First-principles data

We ran r2SCAN ΔSCF on r2SCAN+rVV10 geometries on a Hf atom (bonded to 4 Cl, and to 3 O of the surface) of intact adsorbed HfCl4 on clean α-Al<sub>2</sub>O<sub>3</sub>(0001) surface (θ = 0.73 nm⁻²) (remark: its lab check passed, but had no case like this; its calibration, in a metal, may not carry over; at best metastable, as a reacted form is lower; less sure for a transition metal in a compound) and found that its hafnium 4f7/2 ionisation energy referred to the adsorbate-free surface's vacuum level after calibration against a single measured line is 22.85 eV.